Computed values

Compound & Symmetry & System & Functional & Remark & Theoretical band gap [eV] \\
\hline
RuIr$_{2}$Co$_{2}$ & P-3m1, No. 164 & spin spiral, turn angle 120° & DFT (LDA) & - & 0.0 \\
MnTi2Se4 & C2/m & spins parallel & LDA (VWN) & - & 0.0 \\
AgInGa$_{5}$ & P4/mmm, No. 123 & - & DFT-HSE06 & - & 0.0 \\
CaCrO$_{2}$ & P4/mmm, No. 123 & - & TPSS & not the ground state & 0.0 \\
LiSc$_{4}$Co$_{2}$ & R-3m, No. 166 & constrained to the LiSc$_{4}$Ir$_{2}$ lattice & DFT-HSE06 & - & 0.0 \\
Cu$_{2}$HgSiSeTe$_{3}$ & Cc, No. 9 & - & DFT-PBEsol & - & 0.0 \\
CsRbOsO4 & C2 & - & DFT-HSE06 & - & 2.5 \\
Ni4Mo3WO16 & C2 & - & HSE12 & - & 3.5 \\